| compound | symmetry | case | functional | remark | smallest-magnitude principal value of the ⁷⁵As hyperfine tensor [MHz] | intermediate-magnitude principal value of the ⁷⁵As hyperfine tensor [MHz] | ⁷⁵As hyperfine principal component Azz (largest in magnitude) [MHz] |
|---|---|---|---|---|---|---|---|
| zinc-blende gallium monoarsenide | F-43m, No. 216 | arsenic vacancy defect (v_As), charge +2, spin 1/2, about C3v symmetry, nucleus: As with 4 Ga at 2.45 to 2.46 Å, 6.03 Å from the atom with the most spin, mean of 6 alike | DFT-HSE06 | this charge is never the stable one; the isotropic part lacks core polarization; in a test radical the isotropic part was over 25% off the all-electron value | 14.7 | 15.6 | 18.7 |